DFT results

Crystal & Space group & System & Functional & Remark & Result \\
\hline
dolomite-type barium titanium borate & - & silicon substituting for boron ($\mathrm{Si_{B}}$) & r²SCAN with HSE06 band edges & further charges may be stable; The perfect crystal gains by a distortion that a defect or a carrier set off in another calculation, so it is probably unstable at 0 K, and these numbers are for the undistorted form & photoluminescence linewidth at room temperature for recombination of a valence-band hole with the defect in charge state 0 0.74 eV \\
ZnAg$_4$Ca$_5$ & P4/mmm & (001) surface, Ag-terminated, with Ca, Ag, Ca, Ag, Ca and Ag beneath & r2SCAN & - & workfunction 3.85 eV \\
ternary skutterudite Rh2Ge3Se3 & R-3 & Ge vacancy, site 18f at 0.01 0.17 0.84 & r²SCAN with HSE06 band edges & further charges may be stable & E(-/2-) - E$_{VBM}$ 0.33 eV; E$_{CBM}$ - E(-/2-) 0.65 eV \\
BaLa2O4 & Pnma & Zr on La's site, site 4c at 0.07 0.25 0.89 & HSE06 & - & E(+/0) - E$_{VBM}$ 4.53 eV; E$_{CBM}$ - E(+/0) 0.01 eV \\
D03 Fe3Ga & Fm-3m & neutral Fe vacancy, site 8c at 0.25 0.25 0.25, Fe-rich & r2SCAN & Another defect let the crystal relax to a form that is 8 meV per atom lower, so the crystal may be unstable, though in a metal so small a gain may come from the sampling of k-points & E$_{form}$ 0.30 eV \\
Al$_2$CoMn & P4/mmm & (001) surface, Al-terminated, with Co beneath & r2SCAN & - & workfunction 3.47 eV \\
PtScSi & Pnma & (101) surface, Sc$_2$PtSi-terminated, with Pt beneath & r2SCAN & - & displacement of surface platinum atoms away from the middle of the slab -0.29 angstrom; displacement of surface silicon atoms away from the middle of the slab -0.06 angstrom; displacement of surface scandium atoms away from the middle of the slab -0.11 angstrom \\
TaMgLaSrO$_6$ & Pc & cobalt substituting for magnesium ($\mathrm{Co_{Mg}}$) & r²SCAN with HSE06 band edges & further charges may be stable & number of unpaired electrons in the +3 charge state 2; number of unpaired electrons in the +2 charge state 1; number of unpaired electrons in the +1 charge state 0.00; number of unpaired electrons in the 0 charge state 3; number of unpaired electrons in the -1 charge state 2 \\